DFT results

We ran r²SCAN on the Mössbauer signal from 193Ir nuclei in CsIrTeO6 [Imma, #74] and found that its isomer shift at Ir nuclei with respect to a metallic Ir absorber is -0.20 mm/s, its quadrupolar splitting for Ir is -4.95 mm/s, its V_zz at the Ir nucleus is -31.4 ×10²¹ V/m² and its EFG asymmetry parameter η at the Ir site is 0.36. When the Mössbauer signal from 193Ir nuclei in LaPdIrO6 [P-31c, #163] is calculated with r²SCAN, the isomer shift at Ir nuclei with respect to a metallic Ir absorber is 0.06 mm/s, the quadrupolar splitting for Ir is -4.24 mm/s, the V_zz at the Ir nucleus is -27.5 ×10²¹ V/m² and the EFG asymmetry parameter η at the Ir site is 0.00. We ran r²SCAN on the 193Ir Mössbauer spectrum of La3IrC4 [C2/m] and found that its isomer shift at Ir nuclei with respect to a metallic Ir absorber is 1.92 mm/s, its quadrupolar splitting for Ir is -9.29 mm/s, its V_zz at the Ir nucleus is -59.8 ×10²¹ V/m² and its EFG asymmetry parameter η at the Ir site is 0.22. When the Mössbauer signal from 193Ir nuclei in Ca4IrBi [C2/c, #15] is calculated with r²SCAN, the isomer shift at Ir nuclei with respect to a metallic Ir absorber is 1.51 mm/s, the quadrupolar splitting for Ir is -4.82 mm/s, the V_zz at the Ir nucleus is -30.7 ×10²¹ V/m² and the EFG asymmetry parameter η at the Ir site is 0.32. We ran r²SCAN on the 193Ir Mössbauer spectrum of Bi2CuIrO8 [Cmmm] and found that its isomer shift at Ir nuclei with respect to a metallic Ir absorber is -0.16 mm/s, its quadrupolar splitting for Ir is -2.53 mm/s, its V_zz at the Ir nucleus is -15.6 ×10²¹ V/m² and its EFG asymmetry parameter η at the Ir site is 0.58. When the Mössbauer signal from 193Ir nuclei in ZnIrSbO6 [P42nm, #102] is calculated with r²SCAN, the isomer shift at Ir nuclei with respect to a metallic Ir absorber is -0.16 mm/s, the quadrupolar splitting for Ir is 4.08 mm/s, the V_zz at the Ir nucleus is 26.4 ×10²¹ V/m² and the EFG asymmetry parameter η at the Ir site is 0.05. When the Mössbauer signal from 193Ir nuclei in Sr3Ca2Ir [C2/c, #15] is calculated with r²SCAN+rVV10, the isomer shift at Ir nuclei with respect to a metallic Ir absorber is 2.76 mm/s, the quadrupolar splitting for Ir is -0.63 mm/s, the V_zz at the Ir nucleus is -4.05 ×10²¹ V/m² and the EFG asymmetry parameter η at the Ir site is 0.08. When the Mössbauer signal from 193Ir nuclei in Y3Ir [Cmcm, #63] is calculated with r²SCAN, the isomer shift at Ir nuclei with respect to a metallic Ir absorber is 2.54 mm/s, the quadrupolar splitting for Ir is 3.52 mm/s, the V_zz at the Ir nucleus is 22.2 ×10²¹ V/m² and the EFG asymmetry parameter η at the Ir site is 0.42. We ran r²SCAN on the 193Ir Mössbauer spectrum of Y2RhIr [P4/mmm] and found that its isomer shift at Ir nuclei with respect to a metallic Ir absorber is 1.54 mm/s, its quadrupolar splitting for Ir is -0.17 mm/s, its V_zz at the Ir nucleus is -1.10 ×10²¹ V/m² and its EFG asymmetry parameter η at the Ir site is 0.00. When the 193Ir Mössbauer spectrum of Li6TlIrO6 [R-3m] is calculated with r²SCAN, the isomer shift at Ir nuclei with respect to a metallic Ir absorber is -0.16 mm/s, the quadrupolar splitting for Ir is 4.51 mm/s, the V_zz at the Ir nucleus is 28.9 ×10²¹ V/m² and the EFG asymmetry parameter η at the Ir site is 0.29.